rhombohedral LN (space group R3c, No. 161) by DFT-PBEsol -> theoretical band gap E_g 3.50 eV; vs lab value: optical gap 3.78 eV
Cd3MgS2Te2 (space group R3m) by DFT-HSE06 -> theoretical smallest direct gap 0.996 eV, harmonic mean of the directional hole effective masses 0.335 m₀
β-yttrium pyrosilicate, -1% biaxial strain in the (001) plane by DFT-PBEsol -> frequency of the lowest Γ-point optical mode (negative values denote imaginary frequencies) 112.6 1/cm, ε_∞ (isotropic average) 3.285, n_∞ (orientational average) 1.812; vs lab value: unstrained Y2Si2O7 (phase not stated): refractive index 1.744 (at 589 nm, greatest principal value)
rhombohedral TiSnPtS6 (space group R3, No. 146) by r2SCAN+D3(BJ) -> V/N 20.8 Å³/atom
8H-zinc sulphide, +1.6% biaxial strain in the (11-20) plane by evGW@r2SCAN -> theoretical smallest direct gap 3.792 eV; vs lab value: unstrained ZnS (8H, P63mc): band gap 3.83 eV
monoclinic MgCdTeS (space group Pm, No. 6), +5.4% shear strain between [001] and [010] by B1WC -> theoretical band gap E_g 1.97 eV
beta-tellurium trioxide, -1.5% biaxial strain in the (11-20) plane by r2SCAN0+SOC -> theoretical smallest direct gap 4.292 eV
orthorhombic LaGaSe2 (space group Pmc2_1, No. 26) by DFT-PBEsol (remark: doubtful) -> ε_∞ (isotropic average) 13.60, n_∞ (orientational average) 3.688
WC-type tungsten mononitride, +2% biaxial strain in the (10-10) plane, other dimensions held by DFT-r2SCAN -> mean density of states in a window of roughly ±0.2 eV centred on E_F 0.528 states/eV per atom, ⟨v_F⟩ 6.999 10⁵ m/s, elastic strain energy 23.77 meV/atom, average in-plane stress (σ_xx + σ_yy)/2 (tensile > 0) 17.79 GPa
tetragonal magnesium selenate (space group I-4, No. 82) by DFT-HSE06 -> formation energy per atom -1.47 eV atom⁻¹; vs lab value: MgSeO4 (phase not stated): formation enthalpy -971.32 kJ/mol (powder, 298.15 K, solution calorimetry)
rhombohedral CrRu2In (space group R-3m, No. 166) by optB86b-vdW (remark: not the ground state) -> total magnetic moment per atom 0.00 μB per atom
YMoN3 (space group Cmcm) by PET-OMAD-S (machine-learned potential) -> Hill shear modulus 75.41 GPa, E_Hill 194.2 GPa, Poisson's ratio (Voigt–Reuss–Hill average) 0.288, speed of sound (longitudinal, polycrystalline) 6.681 km s⁻¹, polycrystalline transverse sound velocity 3.648 km s⁻¹, Debye temperature (elastic) 511.3 K
LiInSSe (space group I212121) by optB88-vdW -> harmonic mean of the directional hole effective masses 0.494 m₀
rhombohedral Ca2Rh3Ni (space group R-3m, No. 166), -2% uniaxial strain along [1-100] by DFT-r2SCAN -> V/N 16.8 Å³/atom
tetragonal Ag2ZnGeS4 (space group I-42m, No. 121) by r2SCAN-L -> theoretical smallest direct gap 0.850 eV; vs lab value: band gap 2.5 eV (tetragonal)
Sc2AlGaW2O12 (space group P-3) by PET-OMat-S (machine-learned potential) -> K_0 173 GPa
tetragonal Pt2Fe5Pd (space group I4/mmm, No. 139) by DFT-PBEsol -> formation energy per atom -0.07 eV atom⁻¹
tetragonal LiAlSiO4 (space group I-4, No. 82) by vdW-DF-cx -> formation energy per atom -2.80 eV atom⁻¹; vs lab value: LiAlSiO4 (eucryptite): formation enthalpy -3.141 eV/atom (298 K)
tetragonal ZnAl2SnN4 (space group I-4, No. 82) by r2SCAN+D3(BJ) -> ε_∞ (isotropic average) 5.294, n_∞ (orientational average) 2.301, Δn (n_e − n_o) -0.016
orthorhombic IrPt2Cu (space group Pmmm, No. 47) by DFT-HSE06 -> formation energy per atom -0.01 eV atom⁻¹
monoclinic K2CdBr2Cl2 (space group C2/m, No. 12), -0.75% biaxial strain in the (001) plane by DFT (LDA) (remark: without LO-TO splitting) -> top zone-centre optical mode 241 1/cm
TiPtGa (space group P63/mmc) by DFT-PBEsol -> V/N 14.9 Å³/atom
Li2LaBiTe4 (space group P2/m) by AM05 (remark: doubtful) -> harmonic mean of the directional hole effective masses 0.274 m₀
HfTa3Pd2Si4 (space group Cm) by DFT-PBEsol -> K_0 210 GPa